Computed values

Within HSE06+BSE, Na5HClF3 (Cm) is found to have a binding energy of the lowest direct exciton of 1.560 eV, an energy of the lowest bright exciton of 4.631 eV and a refractive index at 589 nm with excitons of 1.627.
Within HSE06+BSE, the (001) face of SnGe2 (I41/amd) (film thickness: 4.5 Å, termination: H) is found to have a binding energy of the lowest direct exciton of 0.776 eV and an energy of the lowest bright exciton of 2.294 eV.
Within HSE06+BSE, BaN3Br (P21/m) is found to have a binding energy of the lowest direct exciton of 2.153 eV, a reflectance at 589 nm of 10.80 % and a refractive index at 589 nm of 1.979.
An ultrathin sheet of PtSSe (R-3m) (2-layer slab) was studied in HSE06+BSE, where its binding energy of the lowest direct exciton equals 0.337 eV and its energy of the lowest bright exciton equals 1.758 eV.